Simulation summary

Zr5Pb3Bi (P6_3/mcm), NM calculation
functional: r²SCAN
computed band gap: 0.00 eV